Simulation summary

Within rev-vdW-DF2, W3MoSe8 (space group P-6m2) is found to have an a-axis lattice constant of 3.302 Å and a unit-cell parameter c of 26.15 Å.
Mg3CdZn4O8 (space group P3m1) was studied in MACE-MPA-0+D3(BJ) (machine-learned potential), where its formation energy from the elements equals -1.99 eV atom⁻¹.
A Te-on-S substitution in ordered CdSe0.75S0.25 (space group P-43m) (site fraction 1/4) was studied in HSE06@PBE, where its calculated largest spacing between adjacent energy levels near the Fermi level equals 1.289 eV and its calculated highest occupied to lowest unoccupied eigenvalue gap equals 1.289 eV.
the Ga3NPAs(11-20) surface (space group P3m1) (3.7 Å thick film) was studied in PBE, where its electron affinity equals 3.43 eV.
Si3C (space group Fmm2) was studied in LDA, where its atomic volume equals 15.1 Å³/atom.
Within PBEsol, Li3PS2Se2 (space group Fmm2) is found to have a directionally averaged hole effective mass (harmonic mean) of 1.153 m0.
the ordered Cs0.25K0.75(110) surface (space group P4/mmm) (15.1 Å thick film) was studied in PBEsol, where its surface energy per unit area equals 0.10 J/m².
Within PBEsol, the In3AsSb2(010) surface (space group Imm2) (6.8 Å thick film) is found to have an ionisation energy of 4.77 eV.
ScIn2AlN4 (space group Cm) was studied in HSE06, where its calculated band-gap energy equals 2.38 eV.
the ordered Ga0.75Al0.25As(010) surface (space group Cm) (9.9 Å thick film) was studied in PBE0@PBE, where its ionisation energy equals 5.91 eV.
Within PET-MAD-S 1.6 (machine-learned potential), Hf3CN2 (space group Immm) (remark: without LO-TO splitting) is found to have a highest optical phonon frequency at Γ of 598 cm^-1.
Ni3Cu2Al5 (space group P4/mmm) was studied in PET-OMat-S (machine-learned potential), where its atomic volume equals 12.5 Å³/atom.
An As-on-Si substitution (site 3 of 3) in ordered Zr0.25Ti0.75Si (space group Cmc2_1) (site fraction 1/16) was studied in PBE, where its substitution energy equals 0.40 eV.
Bi substituting for Se in MoSeTe (space group P-6m2) (1 in 8) was studied in LDA, where its calculated largest spacing between adjacent energy levels near the Fermi level equals 0.473 eV and its calculated highest occupied to lowest unoccupied eigenvalue gap equals 0.000 eV.
Within PBEsol, the As3P(10-11) surface (space group R-3m) (10.8 Å thick film) is found to have a surface energy per unit area of 0.34 J/m².
Within vdW-DF, a thin (111)-oriented layer of Co (approx. thickness 10 Å, Pt instead of the outermost Co) is found to have a Fermi-level density of states of 0.881 states/eV per atom, a spin polarization near the Fermi level of -65.99 % and a highest spin moment of any atom of 1.725 μ_B.
CuCoGe2 (space group Pmn2_1) was studied in PET-OMat-S (machine-learned potential), where its bulk modulus B0 equals 120 GPa.
the WNbSi4(010) surface (space group P2_1/m) (9.1 Å thick film) was studied in PBE, where its surface energy per unit area equals 2.17 J/m².
In experiments on bulk NaCl (NaCl structure, Fm-3m), the band gap is 8.6 eV. The (110) surface of rock-salt NaCl (space group Fm-3m) (18.1 Å film) was studied in r2SCAN, where its calculated lowest direct bandgap equals 5.144 eV.
the ordered Ta0.5Nb0.5As0.5P0.5(010) surface (space group Imm2) (5.1 Å thick film) was studied in SevenNet-0 (machine-learned potential), where its surface energy per unit area equals 1.88 J/m².
the ordered Ta0.5Nb0.5P(100) surface (space group Imm2) (6.7 Å thick film) was studied in PBEsol, where its WF equals 4.55 eV.
Cr2AgRb2KO8 (space group P-3m1) was studied in PBE, where its highest Γ-point phonon frequency of the simulation cell equals 957.2 cm^-1 and its ΔE_mix vs. P-3m1 K3AgCr2O8 and P-3m1 Rb3AgCr2O8 equals 8.610 meV atom⁻¹.
The (11-20) surface of Zn2SSe (space group R3m) (5.8 Å film) was studied in PBE (remark: doubtful: it includes the strain energy of another functional's geometry), where its surface energy per unit area equals 0.36 J/m².
Within PET-OMat-S+D3(BJ) (machine-learned potential), an atomically thin sheet of MoSTe (space group P-3m1) (number of layers: 1) is found to have a cleavage energy of 0.54 J/m².